First-principles data

GaN(0001):H, neutral P atom on N's site, 75% H coverage of the top-layer atoms, lateral cell area 1.05 nm²
functional: r2SCAN+rVV10
remark: this method missed its lab check
segregation energy from the sixth atomic layer to the second atomic layer (negative if favourable): -1.23 eV

clean GaAs (111)B substrate with the (2×2) surface structure, neutral Sn atom on Ga's site, 1.66 nm² surface cell
functional: r2SCAN+rVV10
remark: this method missed its lab check
segregation energy from the sixth atomic layer to the second atomic layer (negative if favourable): -0.48 eV
segregation energy from the sixth atomic layer to the fourth atomic layer (negative if favourable): -0.10 eV